{"compound": "Mg3Ag2Ga4Al2", "space_group": "P-3m1", "system": "neutral Mg vacancy (13-fold site), 44-atom cell", "method": "r2SCAN+rVV10", "DOS near E_F (about ±0.4 eV) [states/eV per atom]": 0.272}
{"compound": "ordered Hf0.5Zr0.5Ni2Cu3", "space_group": "Immm", "method": "DFT-r2SCAN", "DOS near E_F (about ±0.4 eV) [states/eV per atom]": 0.554, "alloy formation enthalpy from the P6/mmm parent compounds ZrNi2Cu3 and HfNi2Cu3 [meV atom⁻¹]": -0.070}